Computed values

harmonic transition-state theory on RPBE//rev-vdW-DF2 gives Ru(C2H5)(CO)* dissociation into Ru(CO)* and C2H5* on Ru(10-15) a log10 of the forward rate coefficient in s⁻¹ at 200 °C of 9.0, a log10 of the forward rate coefficient in s⁻¹ at 300 °C of 9.6, a log10 of the forward rate coefficient in s⁻¹ at 400 °C of 10.0 and a log10 of the reverse rate coefficient in s⁻¹ per surface site at 300 °C, for unit coverages of the reacting species of 8.0.
harmonic transition-state theory on RPBE//rev-vdW-DF2 predicts that the Langmuir–Hinshelwood step MoCl4* + AlH2* → AlH2Cl* + MoCl3* on Mo(110) (remark: only an estimate, as no saddle converged) has a common logarithm of the rate constant of the forward reaction in s⁻¹ per site, at 200 °C and unit coverages of 0.8, a common logarithm of the rate constant of the forward reaction in s⁻¹ per site, at 300 °C and unit coverages of 2.7, a common logarithm of the rate constant of the forward reaction in s⁻¹ per site, at 400 °C and unit coverages of 4.0 and a log10 of the reverse rate coefficient in s⁻¹ per surface site at 300 °C, for unit coverages of the reacting species of 2.4.
harmonic transition-state theory on rev-vdW-DF2 gives the reaction H2* + F* → HF* + H* on Ir(211) (remark: this method missed its lab check on barriers; the program warned about an electronic state; the path may rise further; only an estimate, as no saddle converged) a common logarithm of the rate constant of the forward reaction in s⁻¹ per site, at 200 °C and unit coverages of 9.6, a common logarithm of the rate constant of the forward reaction in s⁻¹ per site, at 300 °C and unit coverages of 9.8, a common logarithm of the rate constant of the forward reaction in s⁻¹ per site, at 400 °C and unit coverages of 9.9 and a log10 of the reverse rate coefficient in s⁻¹ per surface site at 300 °C, for unit coverages of the reacting species of 6.5.
harmonic transition-state theory on r2SCAN+rVV10//rev-vdW-DF2 predicts that Rh(111): cyclo[CCHCH2CHCHCHCH2CH]* → cyclo[CCCH2CHCHCHCH2CH]* + H* (remark: the same calculation in rev-vdW-DF2 missed its lab check on barriers; the slab's lower magnetic state isn't used) has a log10 of the forward rate coefficient in s⁻¹ at 200 °C of 9.3, a log10 of the forward rate coefficient in s⁻¹ at 300 °C of 10.0, a log10 of the forward rate coefficient in s⁻¹ at 400 °C of 10.4 and a log10 of the reverse rate coefficient in s⁻¹ per surface site at 300 °C, for unit coverages of the reacting species of 7.7.